Calculated properties

bare NiSi(010), in the setting Pnma, whose b is the shortest axis, surface Si atom (bonded to 3 Ni, and to O and Ru of the adsorbate; 0.2 Å above the adsorbate-free surface's top heavy atom) beside reacted RuO4 (split into O3Ru (on Ni and Si) and O (on Si)), coverage 0.89 per nm² by r2SCAN+rVV10 (remark: the thin slab distorts; the surface is metastable, as it has a lower form; other products may be lower) => distance from Si to its nearest bonded Ni neighbour 2.30 Å, longest Si–Ni bond length 2.34 Å, d(Si–O_ads) 1.69 Å, d(Si–Ru_ads) 2.73 Å